Simulation summary

Crystal & Case & Functional & Remark & Trap energy E_T − E_V for the +1/0 transition, with E_V of 4H-SiC [eV] \\
\hline
C-for-Si substitution in the near-interface region of SiO2 on polar-oriented 4H-SiC & 4H-SiC(0001) Si face against SiO2, interface 1, 5.8 Å into the 4H-SiC, 4 C nearest neighbours & HISS & one site in one model; the same calculation in HSE06 missed its lab check & 0.14 \\